Simulation summary

r²SCAN on r²SCAN+rVV10 geometries gives the reaction B-O + HF → B-F + H-O of one molecule with one B-O bond in BSG oxide with a 4:15 B-to-Si atomic ratio (simulation cell Si30B8O72) (at one 1.36 Å bond picked as typical, with the attacked B bonded to 3 O, and the leaving O to 1 B and 1 Si at an angle of 145° to the bond) (remark: not checked against measurements; the glass is a bond-switching model) an insertion energy of the intact molecule from the gas phase to a site beside the bond in the empty glass of -0.35 eV. r²SCAN+rVV10 gives an isolated Cu adatom at an Mn-alloyed close-packed step edge on Cu(100) (Mn in alternate edge sites) (remark: the added element's arrangement is assumed) an E_step − E_terrace (adatom at the lower step edge) of -0.510 eV. r²SCAN-D4/SMD//B3LYP-D4 predicts that the aqueous cleavage of the Ge-Ge bond of GeH2(GeH3)-GeH3 (a cluster model of germanium) by acid hydrolysis with H3O⁺ (3 further explicit waters, etchant at 1 mol/L, direct path with no adduct) (remark: this method missed its lab check; ωB97M-V's barriers for Ge and SiGe are far above those from measured etch rates) has a largest free energy barrier at 25 °C measured from the reactants or any preceding minimum of 181.7 kJ/mol and a log10 of the per-bond transition state theory rate in s⁻¹ at 25 °C in 1 M etchant of -19.0. binary-encounter-Bethe (BEB) theory on Hartree-Fock orbitals with an ωB97M-V threshold gives gaseous Rh(Me-amd)(CO)2 (name: dicarbonyl(N,N'-dimethylacetamidinato)rhodium) (remark: not checked against measurements; Hartree-Fock's electronic state may differ from DFT's) a Maxwellian electron-impact ionization rate coefficient at Te = 2 eV of 7.5e-16 m³/s, a Maxwellian electron-impact ionization rate coefficient at Te = 3 eV of 4.9e-15 m³/s, a Maxwellian electron-impact ionization rate coefficient at Te = 5 eV of 2.9e-14 m³/s and a Maxwellian electron-impact ionization rate coefficient at Te = 10 eV of 1.5e-13 m³/s. RPBE ΔSCF on r²SCAN+rVV10 geometries gives a surface Al atom (bonded to 6 Ru and Al, and to N and Si of the adsorbate; 0.2 Å above the adsorbate-free surface's top heavy atom) beside reacted SiH3(NEt2) (split into C4H11NSi (on Al and Ru) and 2 × H (on Ru)) on bare RuAl(110) (coverage 1.00 per nm²) (remark: its lab check passed, but had no case like this; other products may be lower) an Al 2p3/2 relative binding energy (substrate line set to zero) of 0.63 eV. LAK on r²SCAN geometries predicts that an O atom (neighbours Ga at 1.90 Å (which has 5 O), In at 2.20 Å (5 O), In at 2.23 Å (6 O), In at 2.34 Å (5 O); 3.64 Å from the defect) at an O vacancy holding one H (charge -1; as H on metal; the missing O was bonded to 1 In and 2 Ga; nearest metals Ga at 1.9 Å, Ga at 2.0 Å, In at 2.2 Å, In at 3.1 Å and Ga at 3.2 Å) in amorphous oxide of In and Ga in the atomic ratio 1:1 (remark: such values missed their lab check; a learned potential made the glass; it may ionize in a larger cell; metals trap two of the electrons, and in HSE06 such forms are almost never as stable as charge +1; the sign means little, as η is near 1) has a C_Q(¹⁷O) of 1.58 MHz and an EFG asymmetry parameter η of 0.81. CCSD(T)//ωB97X-D3(BJ) predicts that the gas-phase ion-pair formation e⁻ + ZnMe(SMe) → Zn(SMe)⁺ + CH3⁻ + e⁻ (remark: not checked against measurements) has a thermodynamic threshold energy at 0 K of 10.89 eV. r²SCAN+rVV10//rev-vdW-DF2 predicts that Mo(C6H6)(CO)3 on Mo(110) with 11.4 preadsorbed O atoms per nm² (1.75 nm² cell) (remark: the same calculation in rev-vdW-DF2 missed its lab check on clean surfaces; the layer rearranges into a higher form than its reference, and a lower one may exist; it may split as it lands; the layer has a lower arrangement that the search missed) has a ΔE_ads relative to the clean surface (positive = weaker adsorption) of 3.39 eV.